First-principles data

rVV10 predicts that Zr3SnSeTe7 (Pm, no. 6) has a lowest q = 0 optical phonon frequency ν_opt (minus sign if imaginary) of 19.70 cm-1.
GGA-PBEsol gives the thallium cadmium indium chloride TlCdInCl6 (P312, no. 149) a lowest q = 0 optical phonon frequency ν_opt (minus sign if imaginary) of 33.17 cm-1, an average high-frequency dielectric constant of 3.454, a n_avg (long-wavelength limit, mean over directions) of 1.858 and a birefringence (ne − no) of -0.034.
GGA-PBEsol predicts that GeSi3 (P2/m, no. 10) (-1.5% biaxial strain parallel to (010)) has a strain-induced change in total energy of 5.667 meV/atom and a mean in-plane stress σ∥ (positive = tensile) of -2.949 GPa.
r²SCAN predicts that In5GaAs3PSb2 (P1) has a ρ of 5.446 g/cm³, an average nearest-neighbour interatomic distance of 2.585 angstrom, a lattice constant a of 6.150 angstrom, a lattice constant b of 6.151 angstrom, a lattice parameter c of 9.709 angstrom and an average nearest-neighbor distance around P (CN = 4) of 2.556 angstrom.
HSE06 predicts that Ta8Si3C (P-3m1, no. 164) has an average DOS within approximately ±0.4 eV of the Fermi level of 0.359 states/eV per atom, a largest normal-mode wavenumber at the simulation cell's Brillouin-zone center of 531.6 cm-1 and an E_mix (ref. Ta2C and Ta2Si, both P-3m1) of 150.4 meV/atom.
PET-OMAD-S (machine-learned potential) gives fcc iridium (-2.25% axial strain along [111] at fixed cross-section) a strain-induced change in total energy of 18.54 meV/atom and an applied uniaxial stress (σ > 0 for tension) of -19.20 GPa.
r2SCAN0 gives the magnesium cadmium mercury telluride Mg3Cd2HgTe6 (P3m1, no. 156) a computed E_gap of 2.20 eV.
LDA predicts that the lithium calcium cobalt hydride LiCaCoH6 (F-43m, no. 216) has a lowest q = 0 optical phonon frequency ν_opt (minus sign if imaginary) of 208.3 cm-1.
r²SCAN gives the calcium magnesium telluride Ca4MgTe5 (Immm, no. 71) (-1% biaxial strain parallel to (001)) (remark: without LO-TO splitting) a highest optical phonon frequency at Γ of 215 cm-1.
HSE06 gives MoAl5 (P6322) (remark: doubtful: it includes the strain energy of another functional's geometry) a formation energy of -0.28 eV/atom.
HSE06 predicts that the rubidium potassium iridium bromide Rb2KIrBr6 (Fm-3m, no. 225) has a largest normal-mode wavenumber at the simulation cell's Brillouin-zone center of 225.1 cm-1.
Measurements on Cu (Fm-3m) find a band gap of 0 eV (a metal, no gap). r2SCAN+D3(BJ)-ATM predicts that fcc copper has a computed E_gap of 0.00 eV.
GGA-PBEsol predicts that intermetallic YAu4CuGa2 (P4/mmm, no. 123) has an incompressibility of 117 GPa.
rVV10 gives TaHf2Se3Te3 (P3m1, no. 156) (-3% biaxial strain parallel to (0001)) (remark: without LO-TO splitting) a highest optical phonon frequency at Γ of 227 cm-1.
r²SCAN gives the titanium gold chloride TiAuCl6 (P-1, no. 2) (constrained to the ZrAuCl6 lattice) a maximum atom-resolved spin moment of 0.403 μ_B.
r²SCAN gives Li3NbO4 (trilithium niobate) (I4/mmm, no. 139) (pressurized to 9 GPa) a relative volume variation of -6.603 %.
HSE06 gives SrLi2GeS4 (I-42m, no. 121) a formation energy of -1.36 eV/atom.
LDA gives the rubidium lithium sulfide RbLiS (P4/nmm, no. 129) a computed E_gap of 2.53 eV.
SevenNet-0 (machine-learned potential) gives InYSSe (R3m, no. 160) a C44 of 10.27 GPa, a ν (Hill average) of 0.316, a vL (polycrystal) of 3.455 km s⁻¹, an aggregate shear-wave velocity VS of 1.792 km s⁻¹ and a Debye characteristic temperature from elastic data of 197.3 K.
LDA gives intermetallic Ta3Ir (Pm-3n, no. 223) (remark: without LO-TO splitting) a highest optical phonon frequency at Γ of 269 cm-1.
r²SCAN predicts that intermetallic Nb2MoAl9 (Fmmm, no. 69) (remark: doubtful: the cell and its end members may not have kept one structure) has an E_mix (ref. NbAl3 and MoAl3, both I4/mmm) of -4.450 meV/atom.
GGA-PBEsol predicts that intermetallic AgZnSn (P6_3mc, no. 186) has a lowest q = 0 optical phonon frequency ν_opt (minus sign if imaginary) of -27.17 cm-1.
AM05 gives the hafnium zirconium boride HfZrB4 (P6/mmm, no. 191) an average DOS within approximately ±0.2 eV of the Fermi level of 0.107 states/eV per atom.
MACE-MPA-0 (machine-learned potential) predicts that intermetallic W3Co (Pm-3n, no. 223) has a formation energy of 0.10 eV/atom.